Calculated properties

(001)-oriented silicon with a clean 2×1 surface, reaction GeH3SiH3(g) → GeH2SiH3* + H* (dissociative adsorption) at the two atoms of one dimer (bare Si and bare Si), 2.36 nm² cell by transition-state theory on rev-vdW-DF2//r2SCAN+rVV10 (remark: r2SCAN+rVV10 missed its lab check on barriers) => log10 of the rate of crossing the barrier in s⁻¹ (from the gas at 1 Torr, per free site, 400 °C) 3.9, log10 of the rate of crossing the barrier in s⁻¹ (from the gas at 1 Torr, per free site, 600 °C) 3.4, log10 of the rate of crossing the barrier in s⁻¹ (from the gas at 1 Torr, per free site, 800 °C) 3.1, log10 of the rate of crossing the barrier in s⁻¹ (from the gas at 1 Torr, per free site, 1000 °C) 2.9, log10 of the rate constant of crossing the barrier in s⁻¹ (from the adsorbed state, 400 °C) 10.2, log10 of the rate constant of crossing the barrier in s⁻¹ (from the adsorbed state, 600 °C) 10.7